DFT results

formula, space group, case, method, result
Sr3Au2Sn2, No. 12, "(001) face, 7.6 Å thick film", DFT-PBEsol, work function 3.28 eV
Fe3Pt2Pd, -, "(101)-oriented slab, ~10 Å thick ({301} of the parent tetragonal lattice), outermost Pt replaced by Ag", DFT-PBEsol, nearest-neighbor distance averaged over all atoms 2.539 Å; thickness between the outermost atoms 9.659 Å; nearest-neighbor distance between a substituted site and the rest of the film 2.719 Å